Calculated properties

We ran r2SCAN+D3(BJ) on HfZrSn2S8 (P2/m) (1 + 1 superlattice) and found that its average volume per atom is 22.9 Å3/atom.